First-principles data

mBEEF gives orthorhombic VMo3Ge8 (Immm) a mean density of states in a window of roughly ±0.4 eV centred on E_F of 0.319 states/eV per atom. r2SCAN+rVV10 gives neutral N_i in rhombohedral CrTi2NbN4 (R3m) (32-atom cell) a mean density of states in a window of roughly ±0.4 eV centred on E_F of 0.354 states/eV per atom, a spin polarisation in the vicinity of the Fermi level of 10.06 % and a highest spin moment of any atom of 2.343 μB. LDA predicts that Zn_Pd (next to 4 Ag and 8 Pd) in orthorhombic Pd3Ag (Cmmm) (1 in 27) has a mean density of states in a window of roughly ±0.4 eV centred on E_F of 1.039 states/eV per atom. r2SCAN gives a neutral He interstitial in Sr2Pt4Si3 (C2) (36-atom cell) a mean density of states in a window of roughly ±0.4 eV centred on E_F of 0.477 states/eV per atom. PBEsol predicts that Zn substituting for Au in Sr2AuGe3 (Fmmm) (1 in 4) has a mean density of states in a window of roughly ±0.4 eV centred on E_F of 0.287 states/eV per atom. r2SCAN+D3(BJ)-ATM gives neutral V_Zr in trigonal ZrTi3C2 (P-3m1) (36-atom cell) (remark: doubtful: the average over energy may be far from the value at the Fermi level itself, and can even change the other way) a mean density of states in a window of roughly ±0.4 eV centred on E_F of 0.791 states/eV per atom. HSE06 gives Zn_Si (site 2 of 3) in tetragonal La2VPt3Si4 (P-4m2) (1 in 16) a mean density of states in a window of roughly ±0.4 eV centred on E_F of 0.360 states/eV per atom, a spin polarisation in the vicinity of the Fermi level of -3.32 % and a highest spin moment of any atom of 2.368 μB. WC gives Pb_Au in cubic Ca2AuAg (Fm-3m) (1 in 8) a mean density of states in a window of roughly ±0.4 eV centred on E_F of 0.589 states/eV per atom.